substitutional As on the Ga site near the As-terminated GaAs(001) surface covered with Al2O3, depth 2.5 Å in GaAs from interface 2, the lower (001) GaAs face, As-terminated, in contact with Al2O3, bonded to 4 As | HSE06 hybrid DFT (remark: one site in one model) | net spin moment of the cell at charge +1: 1 μ_B | shortest interatomic distance from the As atom to a bonded neighbor, As, charge state +1: 2.435 angstrom | intrinsic atomic orbital charge, As atom, q = +1: 0.22 e | largest atomic Hirshfeld spin population, on As, charge state +1: 0.33 μ_B
amorphous ternary oxide containing gallium and zinc in a mole ratio of 5 to 1, Ga atom (bonded to 6 O at 1.97 to 2.20 Å), pristine, quenched model 3 | r2SCAN meta-GGA (remark: such values missed their lab check; a learned potential made the glass) | C_Q (e²qQ/h) of ⁷¹Ga: -8.1 MHz | EFG tensor asymmetry: 0.79
diffusion of the O self-interstitial along the (10-14) twin boundary in corundum Al2O3, Q = 0 | HSE06 hybrid DFT (remark: the same calculation in r2SCAN missed its lab check) | defect formation energy at the boundary minus that of the same defect in bulk Al2O3: -2.12 eV
w-aluminum nitride, Hf_{Al}-Ga_{Al} pair, charge 0, spin 1/2, about C1 symmetry, nucleus: Al with 4 N at 1.87 to 1.89 Å, 3.27 Å from the atom with the most spin | DD-PBE0 on HSE06 geometries | ²⁷Al nuclear quadrupole coupling constant (NQCC): 1.34 MHz | site spin magnetisation (Voronoi-cell integration): 0.009 electrons